DFT results

1. gas-phase reaction Ge(NMe2)4 + NH3 → Ge(NH2)(NMe2)3 + HNMe2: r2SCAN-D4//PBE0-D3(BJ) (remark: not checked against measurements) 298 K reaction enthalpy 2.7 kJ mol⁻¹
2. gas-phase reaction CHCCHCHCHO → CHCHCCH + HCO: CCSD(T)//PBE0-D3(BJ) (remark: not checked against measurements) ΔH_r(T = 298 K) 409.7 kJ mol⁻¹